Compound  Symmetry  Case  Method  Remark  Result
monoclinic zirconium(IV) oxide  -  Mn_Zr center, most favourable atomic arrangement for each defect charge  DD-r2SCAN  the supercell may bias an open shell's anisotropy; not checked against measurements  ∂E^f/∂ε_biax, (001) plane, tensile ε > 0, q = -2, E_F = VBM -111 meV/%; dE^f/dε under [100] uniaxial tension, charge state -2, E_F = E_V -98 meV/%
amorphous InGaZnO4 (cooled at 270 K/ps)  -  Zn atom (neighbours O at 1.90, 2.01 and 2.06 Å; nearest metal Ga at 2.78 Å; 1.9 Å from the defect) at an O vacancy (charge +1; the missing O was bonded to 1 In and 3 Zn; nearest metals In at 1.6 Å, Zn at 1.9 Å, Zn at 2.3 Å, Zn at 2.4 Å and Ga at 3.6 Å)  HSE06 on r2SCAN geometries  not checked against measurements; a learned potential made the glass; the isotropic part lacks core polarization; this form is never the stable one in HSE06  Fermi contact term a_iso for ⁶⁷Zn 140 MHz; principal ⁶⁷Zn HFCC (smallest in magnitude) 132 MHz; intermediate-magnitude ⁶⁷Zn A-tensor principal component 134 MHz; ⁶⁷Zn HFC tensor principal value of greatest magnitude 153 MHz
gaseous GaCl2(OH)⁻  -  doublet, anion of: dichloro(hydroxo)gallium  ωB97X-D3(BJ)  -  highest Hirshfeld spin population among the chlorine atoms 0.11; integrated spin density on the OH ligand (Hirshfeld partitioning) 0.09
(103)[010] symmetric tilt grain boundary in θ-CuAl2  -  -  DFT (r2SCAN)  not checked against measurements  work of separation (W_sep) 2.12 J/m^2
free pair of neutral tantalum and platinum atoms  -  lowest-energy electronic solution found, interaction potential in units of the bare nucleus–nucleus Coulomb energy  scalar-relativistic r2SCAN  not checked against measurements  Coulomb screening function at an internuclear distance of 1 Å 0.00352
bare Ru(0001) surface  -  reaction [C6H5N]H* + Hf(NEtMe)4 → [C6H5N]Hf(NEtMe)3* + HNEtMe (Hf(NEtMe)4 = tetrakis(ethylmethylamido)hafnium) at a full inhibitor layer of aniline (bound by aniline → C6H6N* + ½ H2; 1.9 per nm²), cell footprint 1.57 nm², gas pressure set to 10 Pa  transition-state theory on rev-vdW-DF2//r2SCAN+rVV10  not checked against measurements; with estimated vibrations  Arrhenius activation energy at 250 °C, relative to the adsorbed state 0.44 eV; log10(k/s⁻¹) from the adsorbed state at 250 °C 5.5; common logarithm of the rate coefficient for the reverse process (per second) at 250 °C 4.0; Arrhenius desorption energy E_des of the gaseous product, T = 250 °C 0.69 eV; log10[k_des(product) (s⁻¹)] at 250 °C 9.5; log10 of the reaction probability at 250 °C -6.3
bare Cu(111) surface  -  (cyclopentadienyl)tris(dimethylamido)hafnium adsorbed on a full inhibitor layer of diethyl sulfide (bound by Et2S → C4H9S* + ½ H2; 2.7 per nm²), 1.48 nm² supercell  r2SCAN+rVV10  not checked against measurements  energy of molecular adsorption, with negative values meaning bound -0.74 eV
dissociative electron attachment to gas-phase OBr2 yielding Br⁻ and BrO  -  -  r2SCAN-D4//ωB97X-D3(BJ)  not checked against measurements  thermochemical threshold E_th(0 K) -2.13 eV
CrO2Cl2 + BH3 → CrH(O)2Cl + BH2Cl (gas-phase ligand exchange)  -  -  PBE0-D3(BJ)//ωB97X-D3(BJ)  not checked against measurements  enthalpy of the singlet transition state for step 1 of 2 relative to the separated reactants at 298 K -20.7 kJ/mol
Al7BN8  Cm  H_N center, ordered alloy, Wyckoff position 2a, neighbors: 1 B + 3 Al, mean distance 1.83 Å  r2SCAN with HSE06 band edges  a charge may not be stable; the carriers may be the host's own; the host's gap may be too narrow  (-1/-2) CTL above the VBM 4.95 eV; (-1/-2) CTL below the CBM 0.14 eV
alpha-aluminum(III) oxide  -  N_i center, charge +2, spin 1/2, about C1 symmetry, nucleus: Al with 6 O at 1.79 to 2.13 Å, 2.91 Å from the atom with the most spin  hybrid DFT (HSE06)  a lower, rearranged state exists  quadrupole coupling constant C_Q(²⁷Al) 7.55 MHz; η_Q 0.50; integrated spin magnetization in the atom's Voronoi volume 0.006 electrons; s-projected spin magnetization within the atom's PAW sphere 0.002 electrons; spin-up minus spin-down p occupation in the atom's PAW sphere 0.002 electrons; d-orbital spin population in the atom's PAW sphere 0.001 electrons
gaseous Rh(NH2)2  -  name: diamidorhodium  B2GP-PLYP-D3(BJ)//ωB97X-D3(BJ)  not checked against measurements; a ground state's spin is unsure; spin-contaminated  first VDE of the corresponding monoanion 1.60 eV